Simulation summary

According to transition-state theory on optB88-vdW//r²SCAN+rVV10, the reaction [C4H9O3P]H* + RuO4 → [C4H9O3P]ORuO2(OH)* at a full inhibitor layer of butylphosphonic acid (bound by BuPO3H2 + OH* → PC4H10O3* + H2O; 0.7 per nm²) on methylated amorphous SiO2 (a model of SiOCH), with 2.8 Si-CH3 and 1.4 OH per nm² (1.45 nm² cell, gas at 10 Pa) (remark: not checked against measurements; one patch of a glass that a learned potential made; the slab may have a lower form; with estimated vibrations) has an Arrhenius activation energy Ea with the adsorbed state as initial state, T = 250 °C of 0.92 eV, a log10 k_fwd (k_fwd in s⁻¹, adsorbed reactant) at 250 °C of 3.6, a log10 of the backward rate constant (s⁻¹) at 250 °C of -2.6 and a log10 of the reaction probability per surface collision at 250 °C of -8.3.

At the transition-state theory on rev-vdW-DF2//r²SCAN+rVV10 level, the reaction [C4H10O3P]H* + HfI4 → [C4H10O3P]HfI3* + HI at a full inhibitor layer of butylphosphonic acid (bound by BuPO3H2 → PC4H10O3* + ½ H2; 5.4 per nm²) on bare W(110) (1.48 nm² cell, gas at 10 Pa) (remark: not checked against measurements; from a constrained structure, not a true saddle; with estimated vibrations) shows an Arrhenius activation energy Ea with the adsorbed state as initial state, T = 250 °C of 4.43 eV, a log10 k_fwd (k_fwd in s⁻¹, adsorbed reactant) at 250 °C of -30.6 and a log10 of the reaction probability per surface collision at 250 °C of -44.0.

At the transition-state theory on rev-vdW-DF2//r²SCAN+rVV10 level, the reaction N-H* + RuCp2 → N-Ru(C5H5)* + CpH (RuCp2 = bis(cyclopentadienyl)ruthenium) at a full inhibitor layer of acetic acid (bound by AcOH + NH2* → C2H3O2* + NH3; 4.3 per nm²), less one molecule per cell, on amorphous Si₃N₄ surface with 4.3 NH₂ nm⁻² and 4.3 NH nm⁻² (surface cell area 1.16 nm², p = 10 Pa) (remark: not checked against measurements; its edge-sharing tetrahedra may be unusually reactive; one patch of a glass that a learned potential made; the slab has a lower form; with estimated vibrations) shows an Arrhenius activation energy Ea with the adsorbed state as initial state, T = 250 °C of 3.22 eV, a log10 k_fwd (k_fwd in s⁻¹, adsorbed reactant) at 250 °C of -19.3, a log10 of the backward rate constant (s⁻¹) at 250 °C of 7.0 and a log10 of the reaction probability per surface collision at 250 °C of -30.1.

According to transition-state theory on rev-vdW-DF2//r²SCAN+rVV10, the reaction [C2H3O2]* + Mo(MeCp)(CO)2(NO) → [C2H3O2]Mo(MeCp)(CO)(NO)* + CO (Mo(MeCp)(CO)2(NO) = dicarbonyl(methylcyclopentadienyl)(nitrosyl)molybdenum) at a full inhibitor layer of acetic acid (bound by AcOH → C2H3O2* + ½ H2; 5.6 per nm²) on bare TiN(100) slab (surface cell area 1.78 nm², p = 10 Pa) (remark: not checked against measurements; a higher saddle may lie on the way; an unconfirmed saddle; its electronic state is in doubt; other bonds change too; with estimated vibrations) has an Arrhenius activation energy Ea with the adsorbed state as initial state, T = 250 °C of 2.32 eV and a log10 k_fwd (k_fwd in s⁻¹, adsorbed reactant) at 250 °C of -11.9.